Compound, Case, Theory, Remark, Result
"GeH(SiH₃)(OH)–SiH₃ + H₃O⁺(aq) (Ge–Si acid hydrolysis, SiGe cluster model)", "adduct-free direct pathway, 1 M etchant, 3 added explicit waters", ωB97M-V/SMD//B3LYP-D4, "this method missed its lab check; a structure keeps a stray imaginary mode; probably too high, as the hydronium must stay beside the bond", "relative electronic energy of the TS (Ge-O formation, Ge-Si cleavage, one H transfer) vs. separated reactants 135.5 kJ mol⁻¹"
"Cd(OH)(H₂O)₂–SeH + H₃O⁺(aq) (Cd–Se acid hydrolysis, CdSe cluster model)", hydrolysis in 1 M etchant with 3 extra explicit solvent waters, ωB97M-V/SMD//B3LYP-D4, this method missed its lab check; a structure keeps a stray imaginary mode; includes the metal's uptake of water; the metal may hold too few waters, electronic energy of the transition state relative to the separated reactants (2 Cd-O bonds form and Cd-Se breaks) -77.4 kJ/mol
"Si(SiH₃)₃-Cl + OH⁻ (Si-Cl cleavage in water, cluster model of halogen-etched Si)", "adduct-free direct pathway, 1 M etchant, 2 added explicit waters", ωB97M-V/SMD//B3LYP-D4, "this method missed its lab check; no saddle was found, so a constrained structure stands in for it", "relative electronic energy of the TS (Si-O formation, Si-Cl cleavage, one H transfer) vs. separated reactants -22.0 kJ mol⁻¹"